Simulation summary

* orthorhombic Y₂Sc₂In₂GaN₇ (space group Imm2): PBE (remark: doubtful: it includes the strain energy of another functional's geometry) energy of mixing from Y2Sc2In3N7 and Y2Sc2Ga3N7 in the Imm2 structure 17.69 meV/atom